First-principles data

When CoAuAg6In4 (Cm) is calculated with LDA, the heat of formation is 0.01 eV/atom. We ran PBE+D3(BJ) on trigonal CdS₂Zn (P3m1) and found that its heat of formation is -0.78 eV/atom. When orthorhombic O₆SnSr₂Ti (Pmm2) is calculated with GW (G₀W₀@PBE), the computed Eg (direct) is 4.477 eV. When SrCaTi2O6 (Cmcm) (+1% biaxial strain in the (001) plane) is calculated with PBE (remark: doubtful), the CBM effective mass is 0.70 m0. When trigonal Se₃Sn₂Te (P3m1) (lattice fixed to that of Mo₂Se₃Te) is calculated with optB88-vdW, the DOS within ~0.2 eV of EF is 0.567 states/eV per atom. We ran r2SCAN on orthorhombic AlCuNb₂ (Pmmm) (+1% equibiaxial strain in (001)) and found that its mean atomic volume is 15.9 Å³/atom. We ran PBE on monoclinic Al₂GaInN₄ (Cm) (uniaxial [001] strain of +4.5%) and found that its first-shell Ga bond distance (max.) is 2.106 angstrom and its average Poisson strain is -1.070 %. When monoclinic Al₃As₂InP₂ (C2) is calculated with PBEsol (remark: doubtful), the CBM effective mass is 0.34 m0. We ran LDA on alpha-mercury(I) molybdate (uniaxial [001] strain of +1.6%) and found that its CBM effective mass is 0.55 m0. We ran MS2 on CoIr2NiSi4 (Pm) (remark: doubtful: it includes the strain energy of another functional's geometry) and found that its heat of formation is -0.46 eV/atom. When monoclinic Mo₃W₅ (P2) (shear strain of +3.38% between the [001] and [010] directions) is calculated with LAK, the DOS within ~0.2 eV of EF is 0.411 states/eV per atom. We ran SCAN on rhombohedral AlN₂Sc (R3̄m) and found that its mean atomic volume is 9.8 Å³/atom.